Compound & System & Theory & Remark & C-H bond distance [Å] & C-N bond distance [Å] & z coordinate relative to the highest non-hydrogen atom of the slab without adsorbate [Å] \\
\hline
amorphous SiO$_{2}$ with 4.1 OH groups/nm² & C atom (in C3H10N, which has no bond to the surface; bonded to 3 H and N; one of 3 alike) of reacted NMe3 (turned into C3H10N (with H from the slab, with no bond to the surface)), θ = 0.69 nm⁻² & r2SCAN+rVV10 & one small patch, and a learned potential made the glass; the surface is metastable, as it has a lower form; other products may be lower & 1.09 & 1.48 & 0.6 \\